Computed values

- orthorhombic GaGe2P in Pmm2, orthorhombic: HSE06 net moment 0.00 μB per atom
- orthorhombic CsBa16O16 in Cmmm, orthorhombic: r2SCAN+rVV10 net moment 0.00 μB per atom
- LaPaSe2 in R-3m: r2SCAN (remark: the magnetic order is undecided) net moment 0.00 μB per atom
- trigonal Sc8Co12ZnSi3 in P-3m1, trigonal: r2SCAN (remark: the magnetic order is undecided) net moment 0.00 μB per atom
- Hf2N2S in P-3m1: r2SCAN+rVV10 net moment 0.00 μB per atom
- rhombohedral NiSi3 in R-3m, rhombohedral: r2SCAN net moment 0.00 μB per atom
- CsLiB2C14 in Pmma: r2SCAN net moment 0.00 μB per atom
- monoclinic Li2SrLaMgScN4 in P21, monoclinic: r2SCAN net moment 0.00 μB per atom
- Sn3GeS8 in P-4: r2SCAN+rVV10 net moment 0.00 μB per atom
- monoclinic TlGd4Al3Ta2O16 in Cc, monoclinic: r2SCAN+rVV10 (remark: the magnetic order is undecided) net moment 0.00 μB per atom
- tetragonal MgV2O4 in I41/amd, tetragonal: r2SCAN net moment 0.00 μB per atom
- monoclinic BiScO4 in P2/c, monoclinic: r2SCAN+rVV10 net moment 0.00 μB per atom
- trigonal MgHfBi2 in P-3m1, trigonal: r2SCAN net moment 0.00 μB per atom
- Cd2Au2O7 in Imma: r2SCAN net moment 0.00 μB per atom
- Bi2O2(SO4) in C2/c: r2SCAN net moment 0.00 μB per atom
- orthorhombic HfGaGe in Cmcm, orthorhombic: r2SCAN net moment 0.00 μB per atom
- monoclinic HfGe4O10 in C2/m, monoclinic: r2SCAN net moment 0.00 μB per atom
- rhombohedral Pb5O8 in R-3m, rhombohedral: HSE06 net moment 0.00 μB per atom
- Ta2PtAl3 in P63/mmc: r2SCAN net moment 0.00 μB per atom
- triclinic La15Ni9O32 in P1, triclinic: r2SCAN+U (remark: the magnetic order is undecided) net moment 0.16 μB per atom
- hexagonal Ac4Ti3O12 in P63, hexagonal: r2SCAN net moment 0.00 μB per atom
- YbIr3B in Pm-3m: r2SCAN (remark: the magnetic order is undecided) net moment 0.13 μB per atom
- orthorhombic FeCo2Si3 in P212121, orthorhombic: r2SCAN net moment 0.00 μB per atom
- Mg3C4H4I6 in P-3: r2SCAN net moment 0.00 μB per atom